r²SCAN+rVV10 predicts that monoclinic Hf0.5Zr0.5O2, space group P21/c, doped with scandium (18.8% of cation sites) and containing 4.69% compensating oxygen vacancies (σ = 0, single SQS configuration, Hf13Zr13Sc6O61) has a Bader charge of Sc (average) of 2.11 e, a Bader charge of Hf (average) of 2.71 e, a Bader charge of Zr (average) of 2.67 e and a Bader charge of O (average) of -1.35 e.
r²SCAN+rVV10 gives wurtzite GaN with 16.7% Ca and 16.7% Ti on the cation sublattice ((0001) film, equibiaxial strain +2%, one SQS realization, cell contents Ga32Ca8Ti8N48) an effective coordination number (ECN) of N of 3.5 and an average bond length of N of 1.976 Å.
ωB97M-V/SMD//B3LYP-D4 predicts that the fifth transition state in the aqueous cleavage of the Si-N bond of Si(SiH3)(NH2)2-NHSiH3 (a cluster model of silicon-rich nitride) by HF (3 further explicit waters, etchant at 1 mol/L, associative path; at this point: H transfer) has a Wiberg index of the scissile Si–N bond to the leaving group of 0.42, a charge of the central Si in Knizia's intrinsic atomic orbital scheme of 1.47 e and a q_IAO(leaving N) of -0.94 e.
r²SCAN ΔSCF predicts that B_i in zinc blende SiGe [F-43m] (an ordered alloy, charge +1, atom: Ge with 1 B at 2.15 Å and 3 Si at 2.43 Å, 2.1 Å from the defect) (remark: such values missed their lab check; one k-point can split like atoms by about 0.3 eV) has a ΔBE(Ge 2p) vs. defect-free bulk of 0.35 eV, an initial-state contribution to the Ge 2p core-level shift relative to the perfect crystal of 0.33 eV and a screening contribution to the Ge 2p binding-energy shift with respect to the pristine crystal of 0.02 eV.
r²SCAN on r²SCAN+rVV10 geometries gives a surface O atom (bonded to 3 Zn, and to Al of the adsorbate; 1.6 Å below the adsorbate-free surface's top heavy atom) beside reacted AlEt3 (split into C4H10Al (on O) and C2H5 (on Ga)) on clean a-InGaZnO4 slab (0.86 nm⁻² coverage) (remark: one small patch, and a learned potential made the glass; other products may be lower) an atoms-in-molecules (AIM) charge on O in the ground state of -1.36 e and a Bader charge of O with the core hole (hole charge included) of -0.85 e.
r²SCAN+rVV10 predicts that a C atom (in C5H7O2; bonded to O and 2 C, and to Ru of the surface) of the adsorbed product of the step Cu(acac)2 → Cu(acac)* + acac* on adsorbate-free Ru(0001) (0.99 nm⁻² coverage) (remark: the product may have lower forms) has an interatomic distance between bonded C and O atoms of 1.31 Å, a minimum bond distance r_min(C–C) of 1.46 Å, a maximum C–C bond length of 1.50 Å, a C–Ru bond length to the surface of 2.38 Å and a height along the surface normal, measured from the adsorbate-free slab's topmost heavy atom of 2.1 Å.
RPBE//r²SCAN+rVV10 predicts that the etch step *RhCl2 + *Cl → RhCl3(g) (the Rh is an adatom, and takes Cl from the terrace) on Rh(111) with 4.0 Cl per nm² on its terrace (0.99 nm² cell) (remark: not checked against measurements; a higher saddle may lie on the way; its electronic state is in doubt; r2SCAN+rVV10's magnetism here may be an artefact; the open-shell product is less sure) has an E_a,overall (largest rise from any state to a later one, incl. desorption) of 2.76 eV.
B2GP-PLYP-D3(BJ)//ωB97X-D3(BJ) predicts that the gas-phase dissociation AcOEt → CH3CHOC(O)CH3 + H (parent molecule: ethyl acetate) (remark: not checked against measurements) has a bond strength (BDE, 0 K) of 4.04 eV.